DFT results

Q: What does PBEsol give for the (100) surface of AuGa (Pnma) (15.5-Å-thick slab)?
A: The DOS within ~0.2 eV of E_F is 0.332 states/eV per atom.

Q: What does PBEsol give for the (100) surface of YCo2Ge2 (I4/mmm) (7.8-Å-thick slab)?
A: The DOS within ~0.2 eV of E_F is 0.860 states/eV per atom.